DFT results

Task: estimate the r2SCAN meta-GGA result for an O atom (bonded to 2 In and 1 Ga at 1.84 to 2.11 Å) in amorphous form of InGaZnO4 (defect-free quenched configuration #4) (remark: such values missed their lab check; a learned potential made the glass).
Answer: ¹⁷O C_Q 5.46 MHz and asymmetry parameter η of the electric field gradient tensor 0.25

Q: What does HSE06 on r2SCAN geometries give for an O atom (bonded to 3 In and 1 Ga at 1.87 to 2.30 Å) in amorphous InGaZnO_x (In/Ga/Zn molar ratio 3/1/1) (defect-free quenched configuration #3) (remark: such values missed their lab check; a learned potential made the glass)?
A: The ¹⁷O C_Q is 2.69 MHz.

Q: What does LAK on r2SCAN geometries give for an O atom (bonded to 2 In and 2 Zn; 2.87 Å from the defect) at an O vacancy (charge 0; the missing O was bonded to 2 In and 2 Zn; nearest metals In at 1.4 Å, Zn at 2.1 Å, In at 2.7 Å, Zn at 3.2 Å and Zn at 3.3 Å) in amorphous ternary oxide containing indium and zinc in a mole ratio of 1 to 3 (remark: such values missed their lab check; a learned potential made the glass; includes a lasting rearrangement of the glass)?
A: The ¹⁷O C_Q is 3.16 MHz.

Q: What does r2SCAN meta-GGA give for an O atom (bonded to 3 Ga at 1.91 to 2.02 Å) in amorphous form of Ga2O3 (defect-free quenched configuration #2) (remark: such values missed their lab check; a learned potential made the glass)?
A: The ¹⁷O C_Q is 5.49 MHz and the asymmetry parameter η of the electric field gradient tensor is 0.52.

Q: What does LAK on r2SCAN geometries give for an O atom (bonded to 1 In, 1 Ga and 1 Zn; 2.50 Å from the defect) at an O vacancy holding one H (charge -1; as H on metal; the missing O was bonded to 2 In and 2 Ga; nearest metals In at 1.5 Å, Zn at 1.7 Å, In at 2.3 Å, Ga at 2.8 Å and Ga at 3.7 Å) in amorphous InGaZnO_x (In/Ga/Zn molar ratio 4/2/3) (remark: such values missed their lab check; a learned potential made the glass; metals trap two of the electrons, and in HSE06 such forms are almost never as stable as charge +1)?
A: The ¹⁷O C_Q is 5.73 MHz.

Task: estimate the HSE06 on r2SCAN geometries result for an O atom (bonded to 2 In and 1 Ga; 3.89 Å from the defect) at interstitial H (charge -1; as a hydroxyl; nearest metals In at 2.5 Å, In at 2.7 Å, Zn at 2.8 Å, Zn at 2.8 Å and In at 2.9 Å) in amorphous InGaZnO_x (In/Ga/Zn molar ratio 2/1/1) (remark: such values missed their lab check; a learned potential made the glass; the structure isn't a minimum in HSE06; metals trap two of the electrons, and in HSE06 such forms are almost never as stable as charge +1; includes a lasting rearrangement of the glass).
Answer: ¹⁷O C_Q 5.67 MHz

Q: What does r2SCAN meta-GGA give for an O atom (bonded to 1 In, 1 Ga and 2 Zn; 2.81 Å from the defect) at an O vacancy holding one H (charge -1; as H on metal; the missing O was bonded to 1 In, 1 Ga and 1 Zn; nearest metals Ga at 1.8 Å, Zn at 2.0 Å, In at 2.5 Å, Zn at 3.0 Å and Zn at 3.3 Å) in amorphous InGaZnO_x (In/Ga/Zn molar ratio 2/1/2) (remark: such values missed their lab check; a learned potential made the glass; it may ionize in a larger cell; metals trap two of the electrons, and in HSE06 such forms are almost never as stable as charge +1; includes a lasting rearrangement of the glass)?
A: The ¹⁷O C_Q is -1.70 MHz and the asymmetry parameter η of the electric field gradient tensor is 0.89.

Task: estimate the LAK on r2SCAN geometries result for an O atom (bonded to 1 In and 2 Ga; 3.40 Å from the defect) at interstitial H (charge +1; as a hydroxyl; nearest metals Ga at 2.3 Å, Ga at 2.5 Å, Zn at 2.6 Å, In at 2.7 Å and Zn at 3.2 Å) in amorphous In-Ga-Zn oxide (In:Ga:Zn = 2:2:1) (remark: such values missed their lab check; a learned potential made the glass).
Answer: ¹⁷O C_Q -2.39 MHz

Task: estimate the LAK on r2SCAN geometries result for an O atom (bonded to 1 In, 1 Ga and 1 Zn at 1.82 to 2.03 Å) in amorphous In-Ga-Zn oxide (In:Ga:Zn = 5:1:3) (defect-free, quenched sample 2) (remark: such values missed their lab check; a learned potential made the glass).
Answer: ¹⁷O C_Q 4.93 MHz

Task: estimate the LAK on r2SCAN geometries result for an O atom (bonded to 2 Ga and 1 Zn; 3.55 Å from the defect) at an O vacancy (charge +2; the missing O was bonded to 3 Ga; nearest metals Ga at 2.0 Å, Ga at 2.2 Å, Ga at 2.4 Å, Zn at 3.1 Å and Ga at 3.1 Å) in amorphous ternary oxide containing gallium and zinc in a mole ratio of 2 to 1 (remark: such values missed their lab check; a learned potential made the glass).
Answer: ¹⁷O C_Q 5.71 MHz

Task: estimate the LAK on r2SCAN geometries result for an O atom (bonded to 3 In; 2.77 Å from the defect) at interstitial H (charge -1; as H on metal; nearest metals In at 1.8 Å, In at 2.7 Å, In at 2.7 Å, In at 3.1 Å and In at 3.1 Å) in amorphous InGaZnO_x (In/Ga/Zn molar ratio 10/1/1) (remark: such values missed their lab check; a learned potential made the glass; usually not the lowest form at this charge).
Answer: ¹⁷O C_Q 4.55 MHz

Q: What does HSE06 on r2SCAN geometries give for an O atom (bonded to 1 Ga and 2 Zn; 3.26 Å from the defect) at an O vacancy (charge 0; the missing O was bonded to 4 Zn; nearest metals Zn at 1.4 Å, Zn at 1.9 Å, Zn at 1.9 Å, Ga at 3.3 Å and Zn at 3.5 Å) in amorphous ternary oxide containing gallium and zinc in a mole ratio of 1 to 5 (remark: such values missed their lab check; a learned potential made the glass)?
A: The ¹⁷O C_Q is 5.30 MHz.